Computed values

Calculations on a surface Al atom (bonded to 5 O, and to F of the adsorbate; 1.9 Å below the adsorbate-free surface's top heavy atom) beside intact adsorbed HfF4 on non-crystalline Al2O3 carrying 7.2 OH per nm² of surface (surface coverage 0.90 nm⁻²) with r²SCAN ΔSCF on r²SCAN+rVV10 geometries (remark: its lab check passed, but had no case like this; one small patch, and a learned potential made the glass; the surface is metastable, as it has a lower form; a bond of the surface opens) yield a ΔBE(Al 2p3/2) vs. the substrate peak of 0.66 eV, an initial-state contribution to the substrate-referenced aluminum 2p3/2 binding-energy shift of 0.45 eV and a final-state contribution to the Al 2p3/2 core-level shift relative to the substrate peak of 0.21 eV.